First-principles data

Task: estimate the RPBE//r²SCAN+rVV10 result for the reaction H* + Br* → HBr(g) (recombinative desorption) at the two atoms of one dimer (Ge-H and Sn-Br) on otherwise H-terminated Ge(001)-(2×1) (2.56 nm² cell) (remark: r2SCAN+rVV10 missed its lab check on barriers; no saddle was found).
Answer: activation energy E$_{a}$ 1.47 eV

Q: What does r²SCAN+rVV10//rev-vdW-DF2 give for AlCpCl adsorbed on Al-terminated NiAl(100) (remark: the same calculation in rev-vdW-DF2 missed its lab check; an adsorbate's ring lies on the surface, and has nearly left its metal)?
A: The E$_{f}$ (vs. Al(s), CH$_{4}$(g), HCl(g), H$_{2}$(g)) is 2.89 eV.

Task: estimate the rev-vdW-DF2 result for O migration (outward) at Al$_{3}$Ti(110) (Al termination) (the most weakly bound atom of an adsorbed layer of 10.0 O atoms/nm² (7 per cell), with the others left on the surface, from its most stable site up to 2.15 Å deep to that on the surface) (remark: not checked against measurements; the layer reconstructs the surface, and other reconstructions may be lower; metastable, as a structure with another adatom moved lies lower; the highest saddle may be that of a move along the surface; rough, as the saddle is mainly a motion of other atoms).
Answer: ZPE correction to E$_{a}$ -0.01 eV and prefactor of the rate constant at 300 °C 5e+12 s⁻¹

Task: estimate the r²SCAN ΔSCF on r²SCAN+rVV10 geometries result for a Si atom (in C4H12NOSi; bonded to H, O and N, and to O of the surface) of the adsorbed product of the step O-SiH2(NHtBu)* + OH → O-SiH(NHtBu)(OH)* + H (earlier: SiH2(NHtBu)2 binds at O-H and loses NHtBu as tBuNH2) on low-cristobalite SiO$_{2}$ (101) facet terminated by single silanols at 4.9/nm² (coverage 0.61 per nm²) (remark: not checked against measurements; the product may have lower forms).
Answer: core-level Si 2p3/2 binding-energy shift (relative to Si bonded to 2 H and 2 N in gaseous SiH2(NHtBu)2) 1.42 eV, initial-state part of the Si 2p3/2 shift (relative to Si bonded to 2 H and 2 N in gaseous SiH2(NHtBu)2) 1.74 eV and final-state (screening) part of the Si 2p3/2 shift (relative to Si bonded to 2 H and 2 N in gaseous SiH2(NHtBu)2) -0.32 eV